First-principles data

Task: estimate the PBE+D3(BJ) result for trigonal ordered GaTe0.5Se0.375S0.125 (space group P3m1, No. 156) (remark: doubtful: the gap is so narrow that the bands may be inverted).
Answer: electron effective mass 0.07 m0

Q: What does PBE+D3 give for Ga2Al3As4Sb (space group R3m) (remark: doubtful: the gap is so narrow that the bands may be inverted)?
A: The electron effective mass is 0.06 m0.

Task: estimate the LDA result for a sheet of SnPtS2Se2 (space group Pm) (3 layers).
Answer: electron effective mass 0.87 m0

Q: What does LAK give for tetragonal Li2CuVS4 (space group P-42m, No. 111)?
A: The electron effective mass is 2.26 m0.

Q: What does PBE+D3(BJ) give for orthorhombic BiSbS2I2 (space group Pmn2_1, No. 31)?
A: The electron effective mass is 0.33 m0.

Task: estimate the PBEsol result for orthorhombic HfGeO4 (space group Cmmm, No. 65).
Answer: electron effective mass 0.35 m0

Q: What does optB86b-vdW give for triclinic ordered MgSn0.5Si0.25Ge0.25N2 (space group P1, No. 1)?
A: The electron effective mass is 0.24 m0.

Task: estimate the LAK result for cubic SrTiO3 (space group Pm-3m, No. 221).
Answer: electron effective mass 0.63 m0
As measured, SrTiO3 (Pm-3m) has an electron mass of 1.3 m_e (density-of-states, degenerate n-type, Schottky barrier tunnelling).

Task: estimate the PBEsol result for cubic ordered BeTe0.75Se0.25 (space group P-43m, No. 215).
Answer: electron effective mass 0.37 m0

Task: estimate the PBEsol+D3(BJ) result for monoclinic AlSe (space group C2/m, No. 12).
Answer: electron effective mass 0.42 m0

Q: What does rSCAN give for B6AsP2Sb3 (space group P31m)?
A: The electron effective mass is 0.34 m0.

Q: What does rSCAN give for tetragonal CdIn2S4 (space group I-4, No. 82)?
A: The electron effective mass is 0.21 m0.
Experiment gives CdIn2S4 (phase not stated) an electron mass of 0.19 m_e (70 to 500 K, Hall and Seebeck effects).

Q: What does PBEsol give for orthorhombic ordered Zn0.5Cd0.5Al2O4 (space group Amm2, No. 38)?
A: The electron effective mass is 0.31 m0.

Task: estimate the r2SCAN+rVV10 result for TaReS4 (space group Pm).
Answer: electron effective mass 0.65 m0

Task: estimate the PBE+D3(BJ) result for a free-standing 2D crystal of trigonal MoSeTe (space group P-3m1, No. 164) (layer count 1) (remark: doubtful).
Answer: electron effective mass 0.61 m0

Task: estimate the r2SCAN+rVV10 result for monoclinic ordered MoSSe0.5Te0.5 (space group Pm, No. 6) (remark: doubtful).
Answer: electron effective mass 0.97 m0

Task: estimate the PBEsol result for alpha-GeTe (space group R3m).
Answer: electron effective mass 0.11 m0

Q: What does LDA give for a free-standing 2D crystal of rhombohedral B2O3 (space group R-3c, No. 167) (layer count 1)?
A: The electron effective mass is 0.61 m0.

Q: What does PBEsol give for tetragonal Rb2KAsCl5F (space group I4mm, No. 107)?
A: The electron effective mass is 0.87 m0.

Q: What does rev-vdW-DF2 give for monoclinic HfSnPt2S8 (space group C2/m, No. 12) (remark: doubtful)?
A: The electron effective mass is 0.37 m0.

Q: What does SCAN give for Al5P2As3 (space group I-4m2) (remark: doubtful)?
A: The electron effective mass is 0.37 m0.

Q: What does PBE+D3(BJ) give for Sb4Se3S3 (space group Pmn21)?
A: The electron effective mass is 0.46 m0.

Task: estimate the PBE result for orthorhombic Cd3SSe2 (space group Cmc2_1, No. 36).
Answer: electron effective mass 0.07 m0

Q: What does PBE+D3(BJ) give for a free-standing 2D crystal of monoclinic ordered SnS1.5Se0.5 (space group Cm, No. 8) (layer count 1) (remark: doubtful)?
A: The electron effective mass is 0.36 m0.

Q: What does LDA give for tetragonal BaPbSr2Sn4O12 (space group P4/mmm, No. 123)?
A: The electron effective mass is 0.18 m0.

Q: What does PBE give for monoclinic TeSe5 (space group C2, No. 5)?
A: The electron effective mass is 0.18 m0.

Q: What does PBEsol give for monoclinic ordered NaSbTe1.5Se0.5 (space group Pm, No. 6)?
A: The electron effective mass is 0.14 m0.

Q: What does PBE+D3(BJ) give for a sheet of BiSbSeTe2 (space group C2/m) (2 layers)?
A: The electron effective mass is 0.09 m0.

Q: What does PBE give for β-quartz GeO2 (space group P6222)?
A: The electron effective mass is 0.38 m0.

Q: What does LDA give for a free-standing 2D crystal of rhombohedral WSSe (space group R3m, No. 160) (2L) (remark: doubtful)?
A: The electron effective mass is 0.66 m0.

Task: estimate the LDA result for tetragonal NaBiSeS (space group I4_1md, No. 109) (remark: doubtful: the k-points may have missed a band edge, or a crossing of bands).
Answer: electron effective mass 0.12 m0

Task: estimate the r2SCAN+D3(BJ) result for monoclinic ordered HfS1.5Se0.5 (space group Cm, No. 8) (remark: doubtful).
Answer: electron effective mass 0.58 m0